Simulation summary

1. clean Si(001)-2×1, strained by −3.0% in its plane, neutral In atom on Si's site, 2.22 nm² cell: r²SCAN+rVV10 mean length of the In atom's bonds to the host (in the top atomic layer) 2.53 Å, mean length of the In atom's bonds to the host (in the second atomic layer) 2.67 Å, mean length of the In atom's bonds to the host (in the third atomic layer (between the dimer rows)) 2.55 Å, mean length of the In atom's bonds to the host (in the third atomic layer (under a dimer row)) 2.72 Å, mean length of the In atom's bonds to the host (in the fourth atomic layer (between the dimer rows)) 2.54 Å, mean length of the In atom's bonds to the host (in the sixth atomic layer) 2.51 Å